DFT results

When an As DB [one Al, one Ga, one In back-bonded] near the Al₂O₃/As-terminated In₀.₅Ga₀.₅As(001) interface (site in In₀.₅Ga₀.₅As, distance to interface 2 = 0.8 Å, lower (001) face with As termination, next to Al₂O₃) is calculated with DFT-r2SCAN (remark: one site in one model; one charge is only metastable; the defect moves or rebonds away from this site; the carrier is trapped on other atoms nearby; the same calculation in HSE06 failed its lab check on Si and SiC), the (+1/0) charge transition level above the VBM of In₀.₅Ga₀.₅As is 0.30 eV.